{"formula": "monoclinic Al₂SSe₂", "sg": "Cc, No. 9", "xc": "r²SCAN", "shortest Se nearest-neighbour distance [Å]": 2.421, "longest Se–neighbour distance in the first coordination sphere [Å]": 2.440}
{"formula": "monoclinic AgGaO₈Se₂", "sg": "C2/m, No. 12", "xc": "r²SCAN", "shortest Se nearest-neighbour distance [Å]": 1.610, "longest Se–neighbour distance in the first coordination sphere [Å]": 1.670}